Simulation summary

Within mTASK, the (10-10) facet of TiCu₂ in P6/mmm (film thickness 3.6 Å) is found to have a work function φ of 4.43 eV.
Within r²SCAN, Cl substituting for Se in K2AgVSe4 in Fddd (1 in 16) is found to have a total spin magnetic moment of the cell of 1 Bohr magnetons and a largest atomic spin magnetic moment of 1.041 Bohr magnetons.
The (100) facet of CoPd₂ in C2/m (film thickness 9.7 Å) was studied in MEAM (force field), where its surface energy γ equals 1.95 J m⁻².
Ni substituting for Cr in CrAuF6 in R-3 (1 in 4) was studied in HSE, where its calculated largest gap near E_F equals 0.271 eV, its calculated electronic gap between occupied and empty levels equals 0.000 eV, its total spin magnetic moment of the cell equals 8 Bohr magnetons and its largest atomic spin magnetic moment equals 2.220 Bohr magnetons.
The (100) facet of Fe₂Pt₂Ni₃ in C2/m (film thickness 12.2 Å) was studied in r²SCAN, where its work function φ equals 4.55 eV.
Substitutional tantalum on the tungsten site in Rb₃NaW₂O₈ in P-3m1 (substitution level 1/6) was studied in GGA-PBEsol, where its total spin magnetic moment of the cell equals 1 Bohr magnetons and its largest atomic spin magnetic moment equals 0.323 Bohr magnetons.
Within PBEsol+SOC, Sc₃Zn₄SnSi in P-6 (remark: doubtful: it includes the strain energy of another functional's geometry) is found to have a formation energy of -0.53 eV per atom.
Within GGA-PBEsol, the (010) surface of Ni2Zr3Ge4 in C2/m (8.0 Å film) is found to have a surface energy γ of 1.72 J m⁻².